Relaxed structures from a DFT study of an N vacancy near the interface of amorphous Al2O3 on amorphous Si3N4

They can include metastable forms and reference structures, such as a clean host or a free molecule. Learned potentials proposed many of the starting structures, and made any amorphous part.

A periodic cell (Al52N71O78Si54, net moment 1 μB), relaxed in r2SCAN:
255
Lattice="11 0 0 0 11 0 0 0 22.616" pbc="T T T"
Si 0.897 6.222 0.143
Si 5.869 1.152 0.229
N 6.646 2.696 0.229
O 0.129 4.763 0.22
N 4.546 4.85 0.268
N 10.746 1.951 0.37
N 0.14 10.256 0.408
O 0.026 7.547 0.504
Si 10.147 8.918 0.697
Al 2.018 9.902 0.723
N 2.299 3.235 0.77
Si 6.019 4.214 0.764
Al 8.806 2.394 0.963
O 8.619 0.59 1.117
Si 3.2 1.758 1.052
N 2.221 6.048 1.175
N 2.002 0.624 1.276
Si 3.162 4.624 1.27
Si 3.334 7.328 1.403
N 6.908 9.14 1.397
Si 0.34 0.695 1.458
N 8.816 6.1 1.704
N 6.096 0.586 1.814
N 2.502 8.692 1.997
Si 7.527 10.704 1.995
N 9.503 9.06 2.241
N 6.45 4.688 2.342
N 4.716 7.002 2.397
N 4.049 1.878 2.545
Si 5.885 8.347 2.548
N 8.846 3.208 2.681
Si 8.165 4.793 2.671
Si 8.717 7.552 2.691
Si 4.903 0.4 3.041
N 3.679 4.484 2.966
N 10.93 0.417 3.077
N 4.84 9.582 3.136
Si 5.098 5.453 3.168
N 7.135 7.504 3.396
Si 3.191 9.287 3.448
Si 9.752 10.216 3.575
Si 3.371 2.936 3.717
N 8.107 10.787 3.663
N 2.836 10.944 3.893
Si 1.316 0.833 4.048
N 1.688 2.503 3.995
N 0.358 4.952 4.143
N 9.633 7.385 4.111
Si 8.861 3.12 4.428
N 8.442 5.062 4.435
N 5.606 0.714 4.553
Si 10.168 5.885 4.704
Si 7.197 6.435 4.747
N 5.676 5.629 4.795
Si 7.209 0.438 4.987
Si 0.698 3.576 4.975
N 2.728 8.753 5.087
N 7.656 2.223 5.267
N 4.022 2.794 5.348
N 10.227 2.776 5.472
N 1.061 0.087 5.614
Si 2.668 10.449 5.581
Si 9.351 7.988 5.737
Si 4.866 1.376 5.894
N 7.62 7.423 6.056
Si 10.718 10.198 6.191
N 10.203 6.603 6.282
N 7.181 10.258 6.332
Si 5.175 5.511 6.426
N 1.474 3.703 6.522
Si 2.914 7.794 6.463
N 3.756 0.276 6.596
Si 3.148 3.425 6.695
N 4.603 7.223 6.71
Si 7.164 2.891 6.799
N 9.662 0.413 6.9
Si 10.019 2.077 7.118
N 3.762 4.939 7.063
Si 7.126 8.631 7.107
N 6.037 1.616 7.173
N 1.808 6.7 7.248
N 6.265 4.366 7.261
Si 0.136 6.455 7.623
N 0.376 9.383 7.603
Si 8.314 10.655 7.552
N 8.619 2.821 7.803
N 3.138 8.958 7.808
N 8.687 8.962 7.793
N 3.483 2.498 8.12
Si 0.841 3.869 8.145
Si 3.497 0.803 8.209
Si 4.504 7.98 8.235
Si 2.897 5.806 8.258
N 0.224 2.306 8.443
N 10.674 5.019 8.527
N 6.119 8.418 8.571
Si 10.123 8.828 8.648
Si 1.768 9.621 8.599
N 2.021 0.283 8.81
Si 6.242 1.114 8.825
Si 6.031 4.063 9.037
N 10.628 7.328 9.009
N 7.598 0.058 9.057
N 2.123 4.552 9.076
N 4.749 0.461 9.366
N 3.78 6.865 9.393
Si 8.296 3.231 9.459
N 6.694 2.551 9.569
Si 3.253 3.398 9.592
N 7.509 4.812 9.569
Si 1.164 1.495 9.673
N 4.653 4.293 10.005
Si 10.58 5.994 9.993
N 9.908 9.787 9.988
N 1.58 9.124 10.25
Si 6.165 8.427 10.302
Si 8.371 10.323 10.437
N 2.325 2.411 10.62
Al 3.039 8.103 10.704
N 9.35 3.066 10.809
O 6.278 6.73 10.846
Si 7.646 5.721 10.909
N 4.678 9.091 10.867
Si 4.57 10.838 10.942
N 0.267 0.818 10.988
O 9.222 6.102 10.992
Si 0.295 10.029 10.963
Al 4.547 5.788 11.053
O 0.741 5.92 11.085
N 7.461 9.035 11.195
Si 9.835 1.597 11.565
N 8.644 0.432 11.672
O 3.247 0.087 11.946
O 3.422 6.895 11.96
N 5.67 0.438 12.112
Al 2.636 1.746 12.309
Al 9.231 4.037 12.394
O 7.63 4.951 12.444
O 10.998 9.566 12.44
O 4.955 5.155 12.804
Al 0.946 5.808 12.788
Al 7.344 0.312 12.889
Al 7.293 8.465 12.981
O 3.973 2.765 13.07
O 9.824 2.34 13.179
O 10.556 4.728 13.268
Al 5.344 1.768 13.418
O 1.978 4.44 13.357
Al 4.716 10.249 13.387
O 6.15 7.242 13.477
Al 4.287 7.269 13.485
O 1.425 1.703 13.707
O 1.156 7.202 13.724
Al 9.933 9.728 13.721
Al 6.48 5.489 13.821
O 8.874 8.271 13.8
O 7.079 1.791 13.915
Al 0.607 3.359 13.906
Al 3.671 4.399 13.934
O 3.916 8.873 13.943
O 6.61 9.857 13.892
O 8.74 10.916 14.249
O 4.486 0.601 14.482
Al 8.803 1.724 14.83
O 3.816 6.166 14.781
O 0.272 9.87 14.902
Al 0.999 0.54 15.048
Al 0.889 8.21 15.03
O 7.867 5.976 15.075
O 5.963 4.288 15.163
Al 8.822 7.424 15.399
O 8.752 3.43 15.489
Al 7.47 10.271 15.556
O 10.504 1.269 15.698
O 0.554 3.574 15.682
O 3.394 3.679 15.656
O 10.532 7.403 15.96
O 2.344 0.14 16.102
Al 4.264 0.275 16.2
Al 7.48 4.582 16.186
Al 3.108 6.772 16.243
O 2.204 8.29 16.205
O 8.109 8.777 16.325
O 8.17 0.88 16.425
Al 4.955 3.478 16.508
O 6.037 10.699 16.454
Al 10.072 3.581 16.648
O 1.758 5.69 16.586
Al 1.976 3.937 16.676
O 4.893 1.777 16.889
Al 0.174 6.299 17.187
Al 9.924 0.815 17.346
Al 6.631 1.33 17.293
O 9.79 5.194 17.339
Al 2.34 9.732 17.264
O 6.837 3.208 17.368
O 6.819 5.689 17.56
O 4.17 6.83 17.642
O 3.987 10.129 17.594
O 9.605 2.494 17.97
O 9.589 10.189 18.03
O 4.564 4.173 18.101
Al 5.868 6.989 18.217
Al 8.225 8.966 18.211
O 0.506 0.811 18.334
O 1.51 3.436 18.303
O 6.377 8.624 18.293
O 1.358 9.275 18.604
Al 5.439 10.123 18.615
O 6.722 0.417 18.842
Al 6.323 4.351 18.755
O 0.833 6.451 18.801
O 8.983 7.448 18.812
Al 3.684 6.227 19.285
Al 10.992 10.293 19.264
Al 1.497 1.921 19.395
Al 9.191 5.782 19.388
Al 9.23 3.161 19.53
O 7.929 4.481 19.612
O 3.287 1.802 19.678
Al 4.037 3.382 19.665
O 10.358 4.488 19.771
O 5.4 6.16 19.824
Al 1.117 4.824 19.91
Al 1.292 7.834 19.86
O 2.962 4.806 19.982
O 3.112 7.73 19.983
O 8.029 9.468 20.05
O 5.72 3.442 20.206
O 4.552 10.183 20.152
Al 7.912 0.305 20.295
O 9.807 0.279 20.418
O 8.14 2.103 20.39
O 10.873 8.794 20.398
Al 9.219 8.201 20.593
O 1.424 0.541 20.678
Al 3.353 0.362 20.946
O 1.065 3.16 20.898
O 9.102 6.473 21.093
Al 7.248 3.436 21.232
O 1.157 6.341 21.152
Al 4.13 8.718 21.157
O 5.944 8.11 21.449
Al 10.951 0.536 21.666
O 6.778 0.071 21.797
Al 5.357 6.352 21.846
O 2.892 9.774 21.861
O 6.865 5.299 22.23
Al 7.068 9.252 22.196
O 8.808 3.78 22.299
O 8.875 8.806 22.269
N 4.227 1.227 22.387
O 3.953 7.464 22.483
Si 0.806 3.276 22.551
Al 8.748 5.534 22.555

A periodic cell (Al52N71O78Si54, charge +3), relaxed in r2SCAN:
255
Lattice="11 0 0 0 11 0 0 0 22.616" pbc="T T T"
Si 0.92 6.201 0.115
Si 5.853 1.181 0.179
O 0.13 4.757 0.222
N 6.715 2.677 0.272
N 4.564 4.816 0.279
N 10.733 1.935 0.361
N 0.163 10.261 0.391
O 0.069 7.534 0.497
Si 10.183 8.886 0.612
Al 2.049 9.874 0.693
N 2.281 3.23 0.772
Si 6.052 4.221 0.77
Si 3.217 1.784 1.005
Al 8.815 2.455 0.976
N 2.226 6.027 1.172
N 2.071 0.6 1.267
Si 3.168 4.611 1.26
N 6.782 9.139 1.318
O 8.678 0.458 1.441
Si 0.434 0.721 1.397
Si 3.337 7.305 1.378
N 8.849 6.109 1.702
N 5.948 0.593 1.788
N 2.513 8.675 1.986
Si 7.263 10.633 2.019
N 9.489 9.052 2.143
N 6.472 4.691 2.356
N 4.703 6.979 2.403
Si 5.853 8.3 2.535
N 4.004 1.887 2.551
N 8.869 3.225 2.707
Si 8.185 4.82 2.671
Si 8.77 7.561 2.677
Si 9.467 10.612 2.843
N 10.913 0.469 3.012
N 3.681 4.48 2.971
Si 4.765 0.382 3.082
Si 5.106 5.44 3.174
N 4.832 9.555 3.159
N 7.161 7.521 3.345
Si 3.175 9.236 3.452
Si 3.346 2.957 3.725
N 7.986 10.723 3.669
N 2.844 10.934 3.876
Si 1.294 0.814 4.033
N 1.657 2.493 4
N 9.692 7.43 4.08
N 0.413 5.003 4.253
N 8.468 5.1 4.441
Si 8.832 3.146 4.453
N 5.56 0.702 4.557
Si 10.166 5.943 4.737
Si 7.208 6.482 4.73
N 5.695 5.659 4.797
Si 7.163 0.438 5.01
Si 0.682 3.55 4.998
N 2.723 8.744 5.09
N 7.622 2.229 5.268
N 4.002 2.798 5.345
N 10.201 2.795 5.487
N 1.022 0.03 5.555
Si 2.655 10.43 5.583
Si 9.403 8.125 5.674
Si 4.826 1.377 5.904
N 7.653 7.531 5.98
N 10.212 6.719 6.278
Si 10.735 10.207 6.308
Si 5.169 5.546 6.422
N 7.149 10.308 6.375
N 1.468 3.682 6.531
Si 2.921 7.803 6.478
N 3.708 0.291 6.6
Si 3.15 3.422 6.704
N 4.607 7.236 6.724
Si 7.131 2.901 6.816
N 9.661 0.441 6.916
N 3.743 4.947 7.042
Si 9.993 2.105 7.14
Si 7.134 8.648 7.123
N 6.001 1.623 7.184
N 1.815 6.699 7.237
N 6.235 4.38 7.276
Si 0.138 6.496 7.622
Si 8.312 10.685 7.583
N 0.389 9.395 7.662
N 8.588 2.838 7.81
N 3.137 8.972 7.814
N 8.721 8.993 7.751
N 3.485 2.509 8.125
Si 3.487 0.805 8.233
Si 0.817 3.89 8.161
Si 2.895 5.824 8.275
Si 4.507 7.995 8.261
N 0.211 2.325 8.44
N 10.652 5.047 8.493
N 6.138 8.409 8.573
Si 1.782 9.631 8.642
Si 10.118 8.831 8.684
N 1.999 0.307 8.815
Si 6.221 1.106 8.857
N 10.662 7.343 9.025
N 7.581 0.058 9.074
Si 6.017 4.075 9.071
N 2.111 4.555 9.06
N 4.729 0.463 9.385
N 3.769 6.871 9.394
Si 8.274 3.243 9.489
N 6.674 2.555 9.569
Si 3.236 3.406 9.618
N 7.493 4.819 9.582
Si 1.141 1.505 9.7
N 4.628 4.305 10.009
Si 10.559 6.005 10.002
N 9.88 9.781 10.015
Si 6.155 8.424 10.321
N 1.577 9.141 10.278
Si 8.346 10.325 10.47
N 2.292 2.433 10.627
Al 3.03 8.099 10.737
N 9.339 3.083 10.818
O 6.263 6.731 10.85
N 4.655 9.086 10.83
Si 7.643 5.738 10.924
N 0.231 0.826 10.983
O 9.197 6.178 10.958
Si 0.276 10.04 10.99
Si 4.539 10.828 10.974
Al 4.555 5.778 11.1
O 0.726 5.877 11.075
N 7.438 9.041 11.22
Si 9.806 1.605 11.579
N 8.605 0.456 11.673
O 3.197 0.107 11.911
O 3.418 6.883 11.971
N 5.643 0.41 12.145
Al 2.619 1.752 12.322
Al 9.206 4.01 12.447
O 7.637 4.968 12.448
O 10.978 9.597 12.465
O 4.962 5.129 12.809
Al 0.932 5.799 12.787
Al 7.331 0.312 12.914
Al 7.282 8.459 13.008
O 3.957 2.758 13.073
O 9.79 2.333 13.185
O 10.546 4.72 13.274
Al 5.326 1.769 13.439
O 1.974 4.441 13.362
O 6.127 7.24 13.479
Al 4.269 7.276 13.502
Al 4.756 10.24 13.463
O 1.401 1.707 13.706
O 1.145 7.212 13.692
Al 6.471 5.489 13.838
O 8.864 8.264 13.808
Al 9.919 9.72 13.758
O 7.062 1.795 13.923
Al 0.61 3.367 13.922
Al 3.666 4.394 13.945
O 3.887 8.879 13.929
O 6.592 9.847 13.935
O 8.717 10.912 14.252
O 4.49 0.605 14.521
Al 8.787 1.721 14.837
O 3.811 6.157 14.782
O 0.26 9.859 14.929
Al 0.983 0.536 15.048
Al 0.888 8.199 15.018
O 7.853 5.972 15.08
O 5.951 4.286 15.178
Al 8.816 7.413 15.401
O 8.741 3.432 15.489
Al 7.448 10.27 15.589
O 10.485 1.264 15.697
O 0.541 3.576 15.694
O 3.388 3.667 15.664
O 10.529 7.383 15.948
O 2.325 0.147 16.108
Al 4.23 0.293 16.236
Al 7.469 4.58 16.194
Al 3.11 6.764 16.246
O 2.204 8.277 16.192
O 8.102 8.768 16.33
O 8.148 0.874 16.424
Al 4.948 3.48 16.518
O 6.018 10.675 16.53
Al 10.056 3.579 16.649
O 1.762 5.681 16.596
Al 1.971 3.929 16.678
O 4.895 1.781 16.915
Al 0.175 6.289 17.173
Al 2.315 9.719 17.249
Al 9.905 0.805 17.339
Al 6.632 1.346 17.315
O 6.845 3.209 17.387
O 9.778 5.191 17.37
O 6.834 5.687 17.579
O 4.176 6.821 17.642
O 3.947 10.134 17.617
O 9.596 2.481 17.965
O 4.573 4.175 18.117
O 9.538 10.19 18.059
Al 5.867 6.981 18.217
Al 8.2 8.949 18.199
O 0.489 0.786 18.333
O 1.501 3.432 18.311
O 6.378 8.615 18.31
O 1.323 9.24 18.58
Al 5.449 10.133 18.562
Al 6.33 4.349 18.767
O 0.805 6.43 18.8
O 8.976 7.459 18.822
O 6.742 0.43 18.863
Al 10.974 10.26 19.238
Al 9.216 5.765 19.347
Al 3.682 6.202 19.273
Al 1.506 1.899 19.361
Al 9.236 3.154 19.517
O 3.298 1.789 19.643
O 7.936 4.472 19.632
Al 4.049 3.368 19.667
O 10.363 4.465 19.785
O 5.396 6.136 19.832
Al 1.288 7.815 19.839
Al 1.123 4.793 19.872
O 2.965 4.785 19.991
O 3.11 7.716 19.969
O 7.976 9.458 20.131
O 4.599 10.182 20.143
O 5.732 3.428 20.232
Al 7.931 0.318 20.274
O 9.806 0.248 20.421
O 8.182 2.105 20.431
O 10.877 8.784 20.417
Al 9.223 8.175 20.565
O 1.456 0.53 20.667
Al 3.379 0.357 20.892
O 1.068 3.13 20.895
O 1.174 6.32 21.137
O 9.126 6.457 21.075
Al 4.145 8.702 21.119
Al 7.276 3.449 21.226
O 5.936 8.08 21.42
Al 10.98 0.527 21.618
Al 5.36 6.33 21.801
O 6.843 0.11 21.855
O 2.943 9.782 21.852
Al 7.089 9.245 22.053
O 6.878 5.292 22.238
N 4.232 1.29 22.327
O 8.828 3.798 22.336
O 8.874 8.76 22.259
Si 0.797 3.28 22.522
Al 8.774 5.55 22.541
O 3.958 7.442 22.471

A periodic cell (Al52N71O78Si54, charge +3), relaxed in r2SCAN:
255
Lattice="11 0 0 0 11 0 0 0 22.616" pbc="T T T"
Si 5.828 1.06 0.154
Si 0.833 6.193 0.202
N 6.569 2.599 0.301
O 0.102 4.714 0.275
N 4.516 4.823 0.281
N 10.768 1.92 0.473
N 0.098 10.228 0.466
O 10.961 7.531 0.633
Si 10.082 8.908 0.694
Al 1.984 9.864 0.732
N 2.311 3.177 0.8
Si 5.974 4.152 0.775
Al 8.885 2.411 0.989
O 8.646 0.634 1.078
Si 3.19 1.688 1.056
N 2.172 6 1.219
Si 3.139 4.589 1.277
N 1.988 0.567 1.366
Si 3.283 7.279 1.393
N 6.558 9.571 1.358
Si 0.321 0.625 1.563
N 8.766 6.063 1.608
N 6.072 0.072 1.679
N 2.477 8.655 2.009
Si 7.842 10.618 2.038
N 9.212 9.191 2.183
N 6.445 4.664 2.336
N 4.682 6.978 2.382
N 4.162 1.806 2.499
Si 8.157 4.787 2.637
Si 8.712 7.491 2.572
Si 5.774 8.335 2.577
N 8.865 3.221 2.699
N 3.703 4.444 2.956
Si 4.831 0.275 3.106
N 10.975 0.224 3.22
Si 5.103 5.429 3.156
N 7.131 7.542 3.238
N 4.789 9.506 3.264
Si 3.122 9.227 3.472
Si 3.427 2.897 3.679
N 8.175 10.915 3.693
Si 9.709 10.09 3.788
N 1.716 2.501 3.936
N 9.73 7.377 3.879
N 2.894 10.935 3.884
Si 1.367 0.838 4.084
N 0.412 4.978 4.093
Si 8.881 3.214 4.442
N 8.465 5.139 4.393
N 5.657 0.742 4.509
Si 10.254 5.96 4.621
Si 7.212 6.498 4.666
N 5.705 5.686 4.767
Si 0.748 3.613 4.935
Si 7.259 0.564 4.982
N 2.71 8.781 5.12
N 7.686 2.311 5.291
N 4.056 2.796 5.316
Si 9.404 8.178 5.448
N 10.244 2.891 5.492
Si 2.803 10.47 5.578
N 1.278 0.27 5.716
N 7.686 7.615 5.85
Si 4.931 1.413 5.873
N 10.343 6.889 6.111
N 7.344 10.432 6.312
Si 5.214 5.562 6.412
N 1.53 3.748 6.468
Si 2.986 7.834 6.482
N 3.886 0.269 6.594
Si 3.195 3.471 6.652
N 4.671 7.27 6.689
Si 7.164 2.973 6.82
N 3.8 4.981 7.034
Si 7.262 8.749 7.031
Si 0.506 0.022 7.15
N 9.922 0.614 7.161
N 6.055 1.678 7.163
Si 10.01 2.33 7.172
N 1.884 6.755 7.231
N 6.289 4.436 7.266
Si 0.192 6.578 7.511
N 8.908 9.053 7.535
Si 8.505 10.757 7.527
N 0.544 9.417 7.651
N 8.591 2.935 7.84
N 3.261 9.002 7.838
N 3.476 2.539 8.084
Si 0.904 4.005 8.082
Si 3.513 0.856 8.159
Si 4.633 8.007 8.227
Si 2.968 5.859 8.255
N 10.686 5.129 8.358
N 1.842 0.355 8.541
N 0.263 2.477 8.453
N 6.27 8.444 8.515
Si 10.21 8.874 8.582
Si 1.907 9.556 8.687
Si 6.253 1.099 8.797
N 7.641 0.044 9.003
N 10.756 7.402 8.951
Si 6.031 4.077 9.053
N 2.155 4.623 9.061
N 4.71 0.48 9.346
N 3.87 6.903 9.375
Si 8.263 3.248 9.521
N 6.677 2.536 9.566
Si 3.261 3.436 9.569
N 7.487 4.808 9.614
Si 1.135 1.613 9.681
Si 10.585 6.051 9.906
N 9.945 9.817 9.926
N 4.652 4.311 10.001
Si 6.244 8.453 10.276
N 1.705 9.226 10.324
Si 8.405 10.345 10.419
N 2.358 2.412 10.584
Al 3.145 8.127 10.735
N 9.354 3.101 10.829
O 9.211 6.277 10.838
O 6.312 6.771 10.836
N 4.749 9.12 10.808
N 0.263 0.861 10.948
Si 7.687 5.777 10.903
Si 4.589 10.859 10.949
O 0.702 5.884 11.034
Si 0.312 10.074 10.954
Al 4.606 5.791 11.078
N 7.517 9.06 11.191
N 8.647 0.462 11.641
Si 9.831 1.623 11.575
O 3.246 0.121 11.898
O 3.467 6.896 11.955
N 5.681 0.449 12.118
Al 2.655 1.765 12.315
O 7.705 5.032 12.443
O 10.964 9.611 12.409
Al 9.223 4.004 12.464
Al 0.936 5.81 12.745
O 4.996 5.147 12.802
Al 7.365 0.324 12.882
Al 7.309 8.467 12.976
O 3.982 2.777 13.066
O 9.81 2.329 13.188
O 1.997 4.459 13.336
O 10.569 4.723 13.269
Al 5.353 1.784 13.431
Al 4.771 10.257 13.424
Al 4.3 7.283 13.5
O 6.156 7.255 13.478
O 1.423 1.716 13.7
O 1.138 7.214 13.675
Al 9.934 9.716 13.728
Al 6.5 5.503 13.829
O 8.88 8.26 13.802
O 7.09 1.8 13.911
Al 0.646 3.388 13.93
Al 3.688 4.41 13.942
O 3.907 8.892 13.9
O 6.613 9.858 13.888
O 8.738 10.912 14.233
O 4.485 0.614 14.49
Al 8.801 1.715 14.843
O 3.812 6.173 14.779
O 0.276 9.854 14.89
Al 0.989 0.535 15.045
Al 0.891 8.19 15.014
O 7.856 5.967 15.095
O 5.944 4.28 15.161
Al 8.823 7.411 15.398
O 8.743 3.43 15.498
Al 7.454 10.264 15.557
O 10.493 1.253 15.714
O 0.546 3.585 15.703
O 3.378 3.68 15.662
O 10.535 7.379 15.958
O 2.317 0.13 16.116
Al 4.225 0.264 16.209
Al 7.451 4.566 16.193
O 2.192 8.275 16.208
Al 3.107 6.762 16.252
O 8.108 8.771 16.326
O 8.148 0.859 16.42
Al 4.934 3.461 16.516
O 6.006 10.669 16.457
O 1.765 5.682 16.642
Al 10.057 3.584 16.663
Al 1.972 3.924 16.708
O 4.863 1.758 16.908
Al 0.174 6.295 17.203
Al 6.602 1.304 17.287
Al 2.295 9.714 17.282
Al 9.894 0.804 17.359
O 6.806 3.184 17.368
O 9.774 5.196 17.388
O 6.798 5.663 17.582
O 3.945 10.116 17.613
O 4.161 6.817 17.655
O 9.575 2.485 17.971
O 4.532 4.157 18.118
O 9.494 10.21 18.125
Al 5.847 6.961 18.238
Al 8.183 8.941 18.191
O 1.489 3.408 18.33
O 6.363 8.601 18.32
O 0.454 0.788 18.375
O 1.29 9.251 18.623
Al 5.404 10.096 18.608
O 6.708 0.376 18.833
Al 6.302 4.309 18.764
O 8.944 7.459 18.839
O 0.757 6.428 18.851
Al 9.188 5.752 19.332
Al 3.644 6.191 19.276
Al 10.951 10.285 19.317
Al 1.456 1.9 19.416
Al 9.189 3.153 19.526
O 7.901 4.463 19.616
O 3.247 1.762 19.7
Al 3.992 3.351 19.665
O 10.328 4.45 19.808
O 5.353 6.146 19.855
Al 1.237 7.814 19.89
Al 1.076 4.803 19.951
O 2.92 4.784 20.01
O 3.053 7.689 19.979
Al 7.913 0.311 20.245
O 5.679 3.396 20.22
O 7.931 9.433 20.187
O 4.532 10.122 20.171
O 8.107 2.086 20.38
O 9.768 0.248 20.496
O 10.822 8.781 20.468
Al 9.178 8.149 20.607
O 1.378 0.51 20.715
Al 3.302 0.303 20.922
O 1.036 3.125 20.949
O 9.076 6.431 21.075
O 1.09 6.341 21.218
Al 4.061 8.658 21.155
Al 7.19 3.364 21.255
O 5.894 8.055 21.53
O 6.747 0.097 21.722
Al 10.922 0.535 21.727
Al 5.306 6.285 21.824
O 2.827 9.723 21.858
Al 7.036 9.305 21.957
O 6.82 5.188 22.201
O 8.766 3.705 22.316
O 8.761 8.715 22.347
N 4.181 1.123 22.387
Al 8.688 5.464 22.484
O 3.872 7.404 22.473
Si 0.808 3.242 22.597
